Task: estimate the RPBE result for a (001) slab of NiMn$_{2}$N$_{2}$ (I4/mmm, tetragonal).
Answer: H adsorption energy (RPBE) 0.37 eV

Task: estimate the RPBE result for TiMo$_{3}$ (Immm, orthorhombic).
Answer: H adsorption energy (RPBE) -0.74 eV

Q: What does RPBE give for the (101) surface of Hf3V2Ga6 (Pmmn) (slab: large)?
A: The H adsorption energy (RPBE) is -0.89 eV.

Task: estimate the RPBE result for a (10-11) slab of PrEu (P-6m2, hexagonal).
Answer: H adsorption energy (RPBE) -0.76 eV

Task: estimate the RPBE result for the (10-11) surface of Fe6CoAl (R-3m) (slab: large).
Answer: H adsorption energy (RPBE) -0.551 eV, ΔE_CO* (RPBE) -1.61 eV and H adsorption energy minus CO adsorption energy (RPBE) 1.06 eV

Task: estimate the RPBE result for a (101) slab of TbCoGe (Pnma, orthorhombic).
Answer: H adsorption energy (RPBE) -0.84 eV

Task: estimate the RPBE result for the (10-14) surface of ScTiN2 (R-3m).
Answer: H adsorption energy (RPBE) 0.57 eV, ΔE_OH* (RPBE) -0.679 eV and H adsorption energy minus OH adsorption energy (RPBE) 1.25 eV

Task: estimate the RPBE result for a (10-12) slab of TiVB$_{4}$ (P6/mmm, hexagonal).
Answer: H adsorption energy (RPBE) -0.69 eV, ΔE_OH* (RPBE) -1.02 eV and H adsorption energy minus OH adsorption energy (RPBE) 0.33 eV

Q: What does RPBE give for a (111) slab of NpPd$_{7}$ (Fm-3m, cubic)?
A: The H adsorption energy (RPBE) is -0.47 eV, the O adsorption energy (RPBE) is -0.50 eV and the RPBE adsorption energy of H relative to that of O is 0.03 eV.

Task: estimate the RPBE result for a (0001) slab of Fe$_{3}$InSn$_{2}$ (P6/mmm, hexagonal).
Answer: H adsorption energy (RPBE) -0.78 eV, ΔE_OH* (RPBE) -0.45 eV and H adsorption energy minus OH adsorption energy (RPBE) -0.33 eV

Task: estimate the RPBE result for a (100) slab of TmCoC$_{2}$ (Amm2, orthorhombic).
Answer: H adsorption energy (RPBE) -0.60 eV, ΔE_NH$_{2}$* (RPBE) -1.49 eV and H adsorption energy minus NH$_{2}$ adsorption energy (RPBE) 0.89 eV

Task: estimate the RPBE result for a (103) slab of ThCr2Si2-type CeNi$_{2}$As$_{2}$.
Answer: H adsorption energy (RPBE) 0.443 eV, ΔE_CO* (RPBE) -0.96 eV and H adsorption energy minus CO adsorption energy (RPBE) 1.40 eV